Calculated properties

GeSi8C (11-20) (R3m, No. 160), d_slab = 5.6 Å
functional: PBEsol
average nearest-neighbor distance: 2.219 Å
slab thickness between the outermost nuclei: 4.589 Å
smallest interatomic separation: 1.607 Å

NbRb2O3F (100) (I4mm, No. 107), d_slab = 4.0 Å
functional: r²SCAN+D3(BJ)
electron affinity (EA): 0.6 eV

zinc-blende GaN (F-43m), neutral N interstitial, 32-atom cell
functional: LDA
net μ_spin per cell: 1.008 μ_B
maximum spin magnetic moment on a single atom: 0.154 μ_B

Ag7Au3 (P-1, No. 2), nickel-for-gold substitution (next to 10 Ag and 2 Au), 1-in-9 replacement
functional: HSE06
substitutional energy: 1.0 eV

Sr2Sb2Te (100) (I4/mmm, No. 139), d_slab = 6.4 Å
functional: r²SCAN
average nearest-neighbor distance: 3.167 Å
slab thickness between the outermost nuclei: 4.583 Å
smallest interatomic separation: 2.819 Å

Ce2S3O (Pn-3m, No. 224)
functional: SevenNet-0 (machine-learned potential)
formation enthalpy: -1.9 eV/atom

CrEuO3 (100) (Pnma, No. 62), d_slab = 8.1 Å
functional: r²SCAN
remark: not the ground state
net spin moment: 1.8 μB/atom

ZnMgGeSi2O8 (Cm, No. 8)
functional: PBEsol
mixing enthalpy with respect to C2/m Zn2GeSi2O8 and C2/m Mg2GeSi2O8: 0.061 meV per atom